Simulation summary

orthorhombic Fe3CoB2 [Fmm2] was studied in r2SCAN, where its average distance from Co to its 15 nearest neighbors equals 2.489 Å.